Computed values

- SnSi5C6 (P3m1, No. 156), -1.5% uniaxial strain parallel to [0001]: GFN1-xTB (tight binding) volume 11.5 Å³ per atom